First-principles data

PBEsol run on Sn4Zr4CN in No. 12 finished: formation enthalpy = 0.2 eV/atom
PBEsol run on Sc4ZnCuGa2 in No. 123 finished: formation enthalpy = -0.5 eV/atom
PBEsol run on PtCu4In in No. 187 finished: formation enthalpy = 0.0 eV/atom
PBEsol run on IrAgCuAl5 in P3m1 finished: formation enthalpy = -0.3 eV/atom
r²SCAN run on NiAg3 in No. 194 finished: formation enthalpy = 0.2 eV/atom
LDA run on IrPtNi2Si5 in No. 44 (remark: doubtful: it includes the strain energy of another functional's geometry) finished: formation enthalpy = -0.4 eV/atom
PBEsol run on Ti3Rh6SnGe2 in No. 71 finished: formation enthalpy = -0.8 eV/atom
PET-OMat-S (machine-learned potential) run on YCoAl4 in No. 63 finished: formation enthalpy = -0.5 eV/atom